We ran LC-ωPBE-D3(BJ)/SMD//B3LYP-D4 on the Ge-Ge bond scission of the Ge model cluster Ge(GeH$_3$)$_3$-GeH$_3$ by HF in the presence of H$_3$O⁺ in water (3 extra explicit H2O, preassociated etchant at 1 mol/L, alternative to the lowest path found, direct route, no adduct) (remark: this method missed its lab check; ωB97M-V's barriers for Ge and SiGe are far above those from measured etch rates) and found that its Gibbs energy of activation at 25 °C taken as the largest increase from the reactants or any preceding minimum is 185.8 kJ/mol. When the reaction HCHO* → CH2* + O* on Ru(0001) precovered with 3.1 Me-amd per nm² (1.59 nm² cell, Me-amd: N,N'-dimethylacetamidinate) is calculated with rev-vdW-DF2 (remark: this method missed its lab check on clean surfaces' barriers; the clean surface's cell may differ in width), the TS energy shift, covered minus clean surface, gas-referenced is 0.25 eV. When tin-site manganese (Mn$_{\mathrm{Sn}}$) in tetragonal rutile SnO$_2$ (charge +1, spin 2, about C2v symmetry, nucleus: Sn with 6 O at 2.05 to 2.11 Å, 3.7 Å from the atom with the most spin, mean of 4 alike) is calculated with PBEsol on HSE06 geometries, the net spin within the atom's Voronoi cell is 0.001 electrons. When O-deficient site (V_O) with added H close to the a-La$_2$O$_3$/a-SiO$_2$ interface (depth in a-SiO$_2$ = 1.6 Å, relative to interface 1) is calculated with HISS (remark: one site in one model; a metastable level in HSE06; the passivant doesn't stay bonded at the defect; its depth differs with its charge; the same calculation in HSE06 missed its lab check), the thermodynamic charge-state transition energy (+1/0) measured from the valence band top of amorphous La$_2$O$_3$ is 4.96 eV.